DFT results

1. Mg2AlO2(BO3) (Pbam), treated as non-magnetic: r2SCAN meta-GGA E_form -2.99 eV atom⁻¹
2. La3MgN (Pm-3m): r2SCAN meta-GGA E_form -0.71 eV atom⁻¹
3. YAlGeO5 (Pbam): r2SCAN meta-GGA E_form -3.02 eV atom⁻¹
4. SrZn15Si16As16P16 (C2): r²SCANh E_form -0.35 eV atom⁻¹
5. Hf5Si4 (P4_12_12): r2SCAN meta-GGA E_form -0.84 eV atom⁻¹
6. Hf2NbC3 (P-3m1): r²SCAN+rVV10 E_form -0.99 eV atom⁻¹
7. Y2Mo2O7 pyrochlore: r2SCAN meta-GGA E_form -2.90 eV atom⁻¹
8. ZrAuGa2 (P4/mmm): r2SCAN meta-GGA E_form -0.56 eV atom⁻¹